* monolayer WSi2N4 on ZrSiTe: r2SCAN+rVV10 unrelaxed work of separation 0.283 J/m², spacing 3.559 Å, work function of the contact 4.864 eV, change of vacuum level on adding the sheet -0.139 eV
* single-layer PtS2 in contact with Td-MoTe2: r2SCAN+rVV10 unrelaxed work of separation 0.311 J/m², spacing 3.109 Å, work function of the contact 4.792 eV, change of vacuum level on adding the sheet 0.225 eV